Simulation summary

NH4In(C2O4)2·2H2O (P6222, hexagonal) by r2SCAN+rVV10 => average on-site force constant of N 1036 N/m, average on-site force constant of H 269 N/m, average on-site force constant of In 249 N/m, average on-site force constant of C 894 N/m, average on-site force constant of O 468 N/m
Bi1 Mg2 Sb1 Sr1 (P3m1, trigonal) by r2SCAN+rVV10 => average on-site force constant of Sr 57 N/m, average on-site force constant of Mg 67 N/m, average on-site force constant of Bi 90 N/m, average on-site force constant of Sb 91 N/m
CuAuGa4 (P4/mmm) by r²SCAN => average on-site force constant of Cu 119 N/m, average on-site force constant of Au 117 N/m, average on-site force constant of Ga 85 N/m
Cr4 In1 Ni1 S8 (F-43m, cubic) by r²SCAN => average on-site force constant of Ni 90 N/m, average on-site force constant of In 176 N/m, average on-site force constant of Cr 184 N/m, average on-site force constant of S 160 N/m
Se5 Te1 Y4 (C2/m, monoclinic) by r2SCAN+rVV10 => average on-site force constant of Y 117 N/m, average on-site force constant of Te 106 N/m, average on-site force constant of Se 92 N/m
Al8 Cu4 Dy1 (I4/mmm, tetragonal) by r²SCAN => average on-site force constant of Dy 131 N/m, average on-site force constant of Cu 98 N/m, average on-site force constant of Al 119 N/m
Co3GaAl2 (P4/mmm) by r²SCAN => average on-site force constant of Co 183 N/m, average on-site force constant of Ga 175 N/m, average on-site force constant of Al 178 N/m
F6 Rh1 Zn1 (R-3, rhombohedral) by r²SCAN => average on-site force constant of Zn 150 N/m, average on-site force constant of Rh 730 N/m, average on-site force constant of F 131 N/m
hexagonal Li2O2 (P63/mmc) by r²SCAN => average on-site force constant of Li 78 N/m, average on-site force constant of O 188 N/m
Ca2CuAlO5 (Ima2) by r²SCAN => average on-site force constant of Ca 133 N/m, average on-site force constant of Cu 291 N/m, average on-site force constant of Al 434 N/m, average on-site force constant of O 193 N/m
Fe1 Ge1 Mn1 Ta1 (F-43m, cubic) by r²SCAN => average on-site force constant of Ta 290 N/m, average on-site force constant of Mn 247 N/m, average on-site force constant of Fe 213 N/m, average on-site force constant of Ge 180 N/m
Cu3 S2 Se2 Ta1 (Cmm2, orthorhombic) by r²SCAN => average on-site force constant of Cu 75 N/m, average on-site force constant of Ta 408 N/m, average on-site force constant of Se 149 N/m, average on-site force constant of S 165 N/m
chalcopyrite MgSnAs2 (I-42d) by r2SCAN+rVV10 => average on-site force constant of Mg 94 N/m, average on-site force constant of Sn 168 N/m, average on-site force constant of As 140 N/m
molybdenum(IV) fluoride (MoF4) (P1, triclinic) by r2SCAN+U+rVV10 => average on-site force constant of Mo 565 N/m, average on-site force constant of F 161 N/m
K2Pt(CN)4 (Pccn) by r²SCAN => average on-site force constant of K 32 N/m, average on-site force constant of Pt 429 N/m, average on-site force constant of C 741 N/m, average on-site force constant of N 622 N/m
beta-Ti2Se by r²SCAN => average on-site force constant of Ti 147 N/m, average on-site force constant of Se 189 N/m